Formula & System & Functional & Remark & Trap energy above the o-HfO$_2$ valence band maximum, 0/-1 transition [eV] & Trap energy above the o-HfO$_2$ valence band maximum, -1/-2 transition [eV] \\
\hline
single oxygen vacancy near the interface between (100)-oriented orthorhombic HfO$_2$ and the amorphous SiO$_2$ beneath it & 4.5 Å into orthorhombic HfO$_2$ from interface 1, site bonded to 3 Hf & TASK & one site in one model; a metastable level in HSE06; the same calculation in HSE06 missed its lab check & 5.13 & 4.86 \\